compound	space group	method	remark	result
FeRh2Pt6	P42/mnm, No. 136	r²SCAN	-	average partial charge on iron by Bader partitioning 1.00 e; average partial charge on rhodium by Bader partitioning 0.14 e; average partial charge on platinum by Bader partitioning -0.22 e
Li4SrYb2P4	Immm, No. 71	r²SCAN	-	volume 18.3 Å³/atom
C16H16BClFeO3	P-1, No. 2	r2SCAN+rVV10	-	VB1–VB2 splitting 0.00 eV
Ag2ZnP2O7	P42/mnm, No. 136	r²SCAN	-	r²SCAN energy gap without spin-orbit interaction 2.62 eV
CaCoRhP2	I-4m2, No. 119	r²SCAN	metallic, and in good metals electrons carry most of the heat	bulk/shear modulus ratio 1.47; compressional wave velocity 6.26 km s⁻¹; sound velocity v_T (shear mode) 3.74 km s⁻¹; average speed of sound 4.14 km s⁻¹; θ_D 500 K; amorphous limit of the lattice thermal conductivity 1.3 W/m-K
MnH2Se2	C2/m, No. 12	r2SCAN+rVV10	-	Drude plasma energy ħΩ_p 0.53 eV; r.m.s. Fermi speed 1.54 ×10⁵ m/s; λ × ρ_0 301 ×10⁻¹⁶ Ω m²; ω_p,min 0.06 eV; largest principal value of ω_p 0.65 eV; ρλ product along the best axis 200 ×10⁻¹⁶ Ω m²
IrCuSn2	P-3m1, No. 164	r²SCAN	-	modulus of elasticity in shear 41.6 GPa; modulus of elasticity 111 GPa; Poisson's ratio ν 0.34; volumetric mass density 10.7 g/cc; bulk modulus of elasticity 115 GPa; A_U 0.87
kononovite (NaMg(SO4)F)	-	r²SCAN	-	average partial charge on sodium by Bader partitioning 0.91 e; average partial charge on magnesium by Bader partitioning 1.79 e; average partial charge on sulfur by Bader partitioning 4.10 e; average partial charge on oxygen by Bader partitioning -1.48 e; average partial charge on fluorine by Bader partitioning -0.89 e
alpha-MoCl3	C2/m	r2SCAN+U+rVV10	-	molybdenum 4d occupation number per atom 4.5; VBM-referenced center of mass of the occupied Mo 4d partial DOS -2.61 eV; chlorine 3p occupation number per atom 5.4; VBM-referenced center of mass of the occupied Cl 3p partial DOS -2.53 eV
MgPd8	I4/mmm, No. 139	r²SCAN	-	product of resistivity and electron mean free path along the least favourable axis 7.83 ×10⁻¹⁶ Ω m²
Ca5Ga6	Cmmm	r²SCAN	-	bulk modulus B 35 GPa
CsNbBr6	C2/c, No. 15	r2SCAN+rVV10	-	electric field gradient V_zz at Cs -0.46 ×10²¹ V/m²; electric field gradient asymmetry η at the cesium nucleus 0.04; magnitude of C_Q(Cs) 0.038 MHz; highest NQR transition frequency for Cs 0.008 MHz; electric field gradient V_zz at Nb -0.49 ×10²¹ V/m²; electric field gradient asymmetry η at the niobium nucleus 0.78